DFT results

Compound, Space group, System, Functional, Remark, Electron affinity [eV], observed
AlSb, F-43m, "(110) surface, 19.8 Å film", PBE, -, 4.12, "electron affinity 3.65 eV (single crystal, (110) face, photoelectric threshold minus gap)"
ordered LiCl₀.₅Br₀.₅(112̄0), "P3m1, No. 156", 4.0-Å-thick slab, PBEsol, -, 1.93, -
Hf₃S₅Se, "R3, No. 146", "two-dimensional crystal, 3 ML", LDA, -, 5.51, -
orthorhombic zinc silicon nitride(010), -, 6.2-Å-thick slab, LDA, -, 3.65, -
Bi₅SbTe₃Se₆, -, two-dimensional crystal, LDA, doubtful, 5.01, -
HfO₂ (hafnium oxide), "P2₁2₁2, No. 18", "(010) facet, 7.7-Å-thick slab", LDA, -, 2.07, HfO2 (phase not stated): electron affinity 2.5 eV
Ga₂AlAs₃(112̄0), "P3m1, No. 156", 6.1-Å-thick slab, PBE+D4, -, 4.64, -
Hf₂ZrS₃Se₃, -, two-dimensional crystal, r2SCAN, -, 5.10, -
In₂GaAsSb₂(010), "Imm2, No. 44", 13.5-Å-thick slab, revPBE+D3, -, 4.19, -
MgCO₃ (magnesium carbonate), "Pnma, No. 62", "(110) facet, 4.7-Å-thick slab", revTPSS, -, 2.40, -
In2SeS, Cm, "sheet, 2 layers", r2SCAN+D3(BJ)-ATM, doubtful, 4.61, -
ordered Ba₀.₅Sr₀.₅ZnOS(010), "Amm2, No. 38", 7.7-Å-thick slab, HSEsol, -, 2.15, -
ordered Sn₀.₅Ge₀.₅Sb₂Se₄, "Cm, No. 8", "two-dimensional crystal, 1 monolayer", vdW-DF-cx, doubtful, 5.40, -
YLuN₂(110), "P4/mmm, No. 123", 4.7-Å-thick slab, LDA, -, 2.69, -
CdZnTe2, R3m, "(11-20) surface, 8.9 Å film", PBE+D3, -, 3.61, -
SnSSe, P3m1, "sheet, 3 layers", PBE+D3(BJ), doubtful, 5.20, -
cerussite (PbCO3), Pnma, "(001) surface, 12.8 Å film", PBE, -, 2.65, -
ordered In₀.₅Ga₀.₅As(010), "Cm, No. 8", 4.1-Å-thick slab, PBEsol, -, 3.65, -
SiO2, Pna21, "(010) surface, 14.3 Å film", PBE, -, 4.32, "SiO2 (amorphous): electron affinity 0.9 eV (300 K, approximate)"
GaS, -, sheet, vdW-DF2, -, 4.09, -
Ga₂NP(112̄0), "P3m1, No. 156", 3.5-Å-thick slab, PBE, -, 3.14, -
Ga2SeS, -, sheet, PBE, doubtful, 4.16, -
Ge2Sb2Te5, P-1, "(110) surface, 10.1 Å film", PBEsol, -, 4.46, -
anatase-type ZrO2, I41/amd, "(110) surface, 4.2 Å film", PBEsol, -, 2.56, ZrO2 (phase not stated): electron affinity 2.4 eV